r²SCAN gives trigonal ordered In0.25Ga0.75P [P3m1, #156] an energy of formation of -0.45 eV per atom.
r2SCAN+rVV10 gives tetragonal Ru2NiAl3 [P4/mmm, #123] an energy of formation of -0.72 eV per atom.
optB88-vdW gives monoclinic ordered BeSnP0.5As1.5 [C2, #5] (remark: doubtful: it includes the strain energy of another functional's geometry) an energy of formation of -0.22 eV per atom.
r²SCAN gives orthorhombic CoB [Cmcm, #63] an energy of formation of -0.28 eV per atom.
LDA gives tetragonal ordered La2Si0.5Ge0.5S [I-4m2, #119] an energy of formation of -1.53 eV per atom.
SOGGA predicts that orthorhombic ordered Hg0.75Mg0.25Se0.25Te0.75 [Pmm2, #25] has an energy of formation of -0.27 eV per atom.
HSE predicts that Cu2PbO2 [C2/c] (remark: doubtful: it includes the strain energy of another functional's geometry) has an energy of formation of -0.75 eV per atom.
GGA-PBEsol predicts that trigonal YAlWS6 [P312, #149] has an energy of formation of -0.97 eV per atom.
vdW-DF-cx predicts that rhombohedral In2Ga3AsBi4 [R3m, #160] (remark: doubtful: it includes the strain energy of another functional's geometry) has an energy of formation of 0.09 eV per atom.
LDA predicts that tetragonal RuCo2Al3 [P4/mmm, #123] has an energy of formation of -0.64 eV per atom.
r2SCAN+SOC predicts that tetragonal Cu5AgSi [P4/mmm, #123] has an energy of formation of 0.09 eV per atom.
RPA@r2SCAN gives hexagonal ScSeF [P63/mmc, #194] an energy of formation of -2.68 eV per atom.
GGA-PBEsol gives SrAl2Sb2 [R-3m] an energy of formation of -0.42 eV per atom.
LDA gives rhombohedral RbIBr2 [R-3m, #166] an energy of formation of -1.23 eV per atom.
GGA-PBEsol gives trigonal SrAg2Se2 [P-3m1, #164] an energy of formation of -0.86 eV per atom.
MACE-MPA-0 (machine-learned potential) gives HfPtSi [Imm2] an energy of formation of -1.06 eV per atom.